| Crystal | System | Functional | Remark | Hf 4f7/2 XPS peak position on a binding-energy scale zeroed at the adsorbate-free surface's vacuum level and calibrated with one measured line [eV] |
|---|---|---|---|---|
| OH-terminated amorphous HfO<sub>2</sub> (6.7 OH nm⁻²) | surface Hf atom (bonded to 7 O; 2.5 Å below the adsorbate-free surface's top heavy atom) beside intact adsorbed ZrCp(NMe2)3, coverage = 0.84/nm2 | HSE06 ΔSCF on r²SCAN+rVV10 geometries | its lab check passed, but had no case like this; one small patch, and a learned potential made the glass; its calibration, in a metal, may not carry over; a bond of the surface opens; less sure for a transition metal in a compound | 21.17 |
| α-cristobalite SiO2(101) with 4.9 single silanols per nm² | Hf atom (in CHCl2HfO2; bonded to 2 O and 2 Cl, and to 2 O of the surface) of the adsorbed product of the step O-HfCl3* + HCOOH → O-HfCl2(O2CH)* + HCl (earlier: HfCl4 binds at O-H and loses Cl as HCl), coverage 0.61 per nm² | PBEsol ΔSCF on r²SCAN+rVV10 geometries | its lab check passed, but had no case like this; its calibration, in a metal, may not carry over; the product may have lower forms; less sure for a transition metal in a compound | 22.95 |
| β-Si3N4(0001) with 6.0 NH2 and 6.0 NH per nm² | Hf atom (in C7H13HfN2; bonded to 2 N and 5 C, and to N of the surface) of the adsorbed product of the step N-Hf(C5H5)(NMe2)2* + NH3 → N-Hf(C5H5)(NH2)(NMe2)* + HNMe2 (earlier: HfCp(NMe2)3 binds at N-H and loses NMe2 as HNMe2), coverage 0.67 per nm² | r²SCAN ΔSCF on r²SCAN+rVV10 geometries | its lab check passed, but had no case like this; its calibration, in a metal, may not carry over; the product may have lower forms; less sure for a transition metal in a compound | 19.54 |